DFT results

We ran DFT-r2SCAN on Y12Si24N43 in Cmm2 and found that its density is 4.15 g/cm³, its energy above competing phases is 32 meV/atom and its cohesive energy is 6.14 eV/atom. When SnMo2O8 in P-31c is calculated with r2SCAN+rVV10, the density is 4.48 g/cm³, the energy above competing phases is 56 meV/atom and the cohesive energy is 5.48 eV/atom. We ran DFT-r2SCAN on tantalum boride (TaB) in I4_1/amd, No. 141 and found that its density is 14.18 g/cm³, its energy above competing phases is 22 meV/atom, its cohesive energy is 7.94 eV/atom and its states at Fermi level is 0.22 per eV per atom. When TaB (Cmcm) is measured, the density is 14 g/cm³ (ceramic, listed as bulk density). We ran DFT-r2SCAN on LaRhAl2 intermetallic in Cmcm, No. 63 and found that its density is 5.94 g/cm³, its energy above competing phases is -11 meV/atom, its cohesive energy is 4.98 eV/atom and its states at Fermi level is 0.52 per eV per atom. We ran DFT-r2SCAN on LuZn(PO4)(SO4) in I-4m2, No. 119 and found that its density is 5.39 g/cm³, its energy above competing phases is 76 meV/atom and its cohesive energy is 5.24 eV/atom. We ran DFT-r2SCAN on zirconium niobium carbide (ZrNb2C2) in Fddd, No. 70 and found that its density is 7.18 g/cm³, its energy above competing phases is 53 meV/atom, its cohesive energy is 7.46 eV/atom and its states at Fermi level is 0.53 per eV per atom. We ran r2SCAN+rVV10 on Cs10LiBiCu4Nb4Te20 in C2, No. 5 and found that its density is 5.15 g/cm³, its energy above competing phases is 26 meV/atom and its cohesive energy is 3.45 eV/atom. We ran r2SCAN+rVV10 on KCu2SiSe4 in I-42m, No. 121 and found that its density is 4.72 g/cm³, its energy above competing phases is 75 meV/atom, its cohesive energy is 3.65 eV/atom and its states at Fermi level is 0.48 per eV per atom. We ran DFT-r2SCAN on Mg2RhSn intermetallic in P6_3/mmc, No. 194 and found that its density is 5.85 g/cm³, its energy above competing phases is -17 meV/atom, its cohesive energy is 3.51 eV/atom and its states at Fermi level is 0.33 per eV per atom. We ran r2SCAN+rVV10 on Nb(S2)(P2S6) in Cmce, No. 64 and found that its density is 2.43 g/cm³, its energy above competing phases is 10 meV/atom and its cohesive energy is 4.01 eV/atom. When RbCuGaSb2O8 in Pm, No. 6 is calculated with DFT-r2SCAN, the density is 5.95 g/cm³, the energy above competing phases is 36 meV/atom and the cohesive energy is 4.30 eV/atom. We ran DFT-r2SCAN on sodium magnesium aluminum phosphide (NaMgAlP2) in P2_1/c, No. 14 and found that its density is 2.19 g/cm³, its energy above competing phases is -31 meV/atom and its cohesive energy is 3.42 eV/atom.